Simulation summary

| Compound | Space group | Functional | DOS near E_F (about ±0.4 eV) [states/eV per atom] |
|---|---|---|---|
| ZnCo2Y2 | P4/mbm | rMS-RPBEl | 0.883 |